First-principles data

HgZnTe2 [C2/m] by r2SCAN+D3(BJ) → calculated Eg 0.18 eV
Ta2O5 [Pbam], -1% biaxial strain in the (001) plane by PBE0 → calculated Eg 5.22 eV; vs experimental value: unstrained Ta2O5 (phase not stated): band gap = 4.0 eV (approximate)